YZn₂Ge₂ (#63), (001) surface, 7.9 Å thick layer
functional: DFT (PBEsol)
E_surf: 1.15 J/m2

MoIr₂Al (#123), (110) surface, 8.0 Å thick layer
functional: DFT (PBEsol)
E_surf: 3.08 J/m2

Ta₄Rh₃ (#191), neutral oxygen interstitial (Oᵢ), 28-site supercell
functional: DFT (PBEsol)
remark: doubtful: the average over energy may be far from the value at the Fermi level itself, and can even change the other way
DOS within ~0.4 eV of EF: 0.675 states/eV per atom

Hf₅S₈ (#166)
functional: DFT (r2SCAN)
DOS within ~0.4 eV of EF: 0.306 states/eV per atom